{"compound": "Mn2SiW", "space_group": "No. 225", "method": "LDA", "remark": "without LO-TO splitting", "highest-frequency Γ mode without LO–TO splitting [cm^-1]": 345}
{"compound": "CsRbGeCl4", "space_group": "I4mm", "system": "+1% uniaxial strain along [110]", "method": "HSE06", "remark": "without LO-TO splitting", "highest-frequency Γ mode without LO–TO splitting [cm^-1]": 211}
{"compound": "BaIS", "space_group": "No. 71", "method": "PBEsol", "remark": "without LO-TO splitting", "highest-frequency Γ mode without LO–TO splitting [cm^-1]": 491}
{"compound": "HgF", "space_group": "I4/mmm", "method": "vdW-DF3-opt2", "remark": "without LO-TO splitting", "highest-frequency Γ mode without LO–TO splitting [cm^-1]": 335}